Computed values

Formula	Symmetry	System	Theory	Remark	Result
bimolecular gas-phase addition step BH3 + OsO4 → OsH(O)3(BH2O)	-	-	r2SCAN-D4//ωB97X-D3(BJ)	not checked against measurements; DFT didn't confirm the whole path	enthalpy of the singlet transition state for step 2 of 2 relative to the separated reactants at 298 K -14.3 kJ/mol
amorphous SiO2 with 4.1 OH/nm²	-	band of the Si-O stretch of OH bonded to Si (mixed with the bend of OH bonded to Si; motion of the slab's own bonds; one mode per cell) at the reacting site after the step O-H* + SiCl4 → O-SiCl3* + HCl, in-plane cell area of 1.5 nm²	PBEsol	not checked against measurements; one small patch, and a learned potential made the glass; the product may have lower forms	absolute IR intensity A per cell (E-field perpendicular to the surface) 55 km/mol
single Al atom on freestanding pristine monolayer 1H-MoS2	-	at the first-order saddle point of the penetration path	r2SCAN+rVV10	-	deformation energy, E_def, of the 2D sheet 4.68 eV
H-terminated Si(111) with one H per top-layer Si atom	-	etch step (*Si)SiF3 + H2O2(g) → *Si(OH) + SiF3(OH)(g) (H2O2 breaking the last Si-Si back bond; once the site has reacted with 2 HF), surface area of 1.15 nm² per cell	transition-state theory on rev-vdW-DF2//r2SCAN+rVV10	r2SCAN+rVV10 missed its lab check on barriers; a lower path may exist	log10 r (r in s⁻¹ per free site) from the gas phase at 1 Torr, 25 °C -4.5; log10 r (r in s⁻¹ per free site) from the gas phase at 1 Torr, 250 °C -1.8; log10 r (r in s⁻¹ per free site) from the gas phase at 1 Torr, 600 °C -0.1; log10 k (k in s⁻¹) at 25 °C, starting from the adsorbed state 2.2; log10 k (k in s⁻¹) at 250 °C, starting from the adsorbed state 6.3
amorphous phase of In-Ga-Zn-O with 2:1:1 cation stoichiometry	-	Zn atom (bonded to 3 O; to 4 O without the defect; 3.18 Å from the defect) at an O vacancy (charge +2; the missing O was bonded to 2 In and 1 Ga; nearest metals In at 2.2 Å, Ga at 2.9 Å, Zn at 3.2 Å, In at 3.4 Å and Ga at 3.8 Å)	LAK on r2SCAN geometries	such values missed their lab check; a learned potential made the glass	⁶⁷Zn quadrupole coupling C_Q (eQV_zz/h) 51.0 MHz
AlNi	Pm-3m	pure shear stress on the (123) plane in the [-1-11] direction	RPBE	not checked against measurements	shear strain (engineering) at peak stress 38.5 %
Ru(CH3C(CH)CHC(CH2)CH3)(EtCp) adsorbed on Ru(10-15)	-	-	optB88-vdW//rev-vdW-DF2	the same calculation in rev-vdW-DF2 missed its lab check	formation energy referenced to solid Ru and gas-phase CH4 and H2 9.21 eV
the reaction Al(CH3)* + H* → Al* + CH4* on W(110)	-	-	harmonic transition-state theory on optB88-vdW//rev-vdW-DF2	the same calculation in rev-vdW-DF2 missed its lab check on barriers	log10 of the site-normalized forward rate constant in s⁻¹ at unit coverages, 200 °C -8.3; log10 of the site-normalized forward rate constant in s⁻¹ at unit coverages, 300 °C -4.6; log10 of the site-normalized forward rate constant in s⁻¹ at unit coverages, 400 °C -2.0; log10(k_rev/s⁻¹) at 300 °C, per site at unit coverages 1.0
gas-phase negative ion formation via e⁻ + CoF(CO)2 → Co(CO)2 + F⁻	-	-	B2GP-PLYP-D3(BJ)//ωB97X-D3(BJ)	not checked against measurements; the double hybrid and the other functionals disagree; spin-contaminated	thermodynamic threshold (T = 0 K) 0.20 eV
amorphous phase of In-Ga-Zn-O with 1:3:6 cation stoichiometry	-	Ga atom (bonded to 4 O; 3.64 Å from the defect) at an O vacancy holding one H (charge -1; as H on metal; the missing O was bonded to 1 Ga and 3 Zn; nearest metals Ga at 1.7 Å, Zn at 2.0 Å, Zn at 2.7 Å, Zn at 3.1 Å and Zn at 3.2 Å)	r2SCAN	such values missed their lab check; a learned potential made the glass; it may ionize in a larger cell; metals trap two of the electrons, and in HSE06 such forms are almost never as stable as charge +1	gallium-71 quadrupolar coupling C_Q -13.4 MHz; EFG asymmetry parameter η 0.73
ZnGaInO4	P2/m	Ag substitutional on Ga, Ga and Zn ordered in rows, charge 0, atom: O with 1 Ga at 1.95 Å, 1 Ag at 2.02 Å and 2 Zn at 2.06 Å, 2.0 Å from the defect	r2SCAN ΔSCF	such values missed their lab check; less sure, as charge may have moved towards the hole	O 1s core-level shift relative to the same site in the perfect crystal 0.32 eV; O 1s core-level binding energy shift relative to the average over O sites in the perfect crystal 0.39 eV; final-state contribution to the O 1s core-level shift relative to the same site in the perfect crystal -0.78 eV
SiC	P63mc	aluminum occupying the carbon site at a fault with the (4,1) stacking sequence on the (0001) plane, 4H structure, Zhdanov symbol written toward the silicon face, -1 charge state, energy zero at its cubic site in the bulk on the lower-energy side of the polar stacking fault	r2SCAN (VASP)	not checked against measurements; uncertain by about 0.005 eV from the potential step across the fault	site energy at 0.3 Å from the fault center toward the anion face (cubic stacking) -0.044 eV; site energy at 2.2 Å from the fault center toward the cation face (cubic stacking) -0.138 eV; site energy at 2.8 Å from the fault center toward the anion face (cubic stacking) 0.025 eV; site energy at 4.7 Å from the fault center toward the cation face (hexagonal stacking) -0.070 eV; relative energy of the site in a hexagonally stacked layer 10.4 Å from the fault centre towards the anion-terminated face 0.079 eV
antipolar orthorhombic (Pbca) ZrO2 with Ce on 12.5% of the cation sites	-	stress-free, one quasi-random Zr28Ce4O64 cell	PBEsol	-	smallest pseudocubic lattice constant 5.080 Å; intermediate pseudocubic lattice parameter 5.124 Å; largest of the three pseudocubic cell lengths 5.280 Å
Lu-doped wurtzite Al0.67Sc0.33N with Lu on 12.5% of cation sites	-	cell and ions relaxed to zero stress, one Al26Sc16Lu6N48 SQS cell, single ferroelectric domain	LDA	the same calculation in r2SCAN+rVV10 missed its lab check	piezoelectric strain coefficient d33 65.9 pm/V; piezoelectric strain coefficient d31 -23.1 pm/V; piezoelectric strain coefficient d15 -1.8 pm/V; d33,f with in-plane substrate clamping, along c 22.72 pm/V
amorphous In-Ga-Zn oxide (In:Ga:Zn = 1:1:4)	-	Zn atom (bonded to 4 O at 1.89 to 2.02 Å), defect-free, quenched sample 1	LAK on r2SCAN geometries	such values missed their lab check; a learned potential made the glass	⁶⁷Zn quadrupole coupling C_Q (eQV_zz/h) -17.5 MHz
gaseous SiH2Me	-	name: dihydrido(methyl)silicon	ωB97M-V//ωB97X-D3(BJ)	not checked against measurements	vertical ionization energy 8.05 eV; adiabatic IE 7.20 eV; vertical electron affinity EA_v 0.62 eV; negative-ion vertical detachment energy 1.66 eV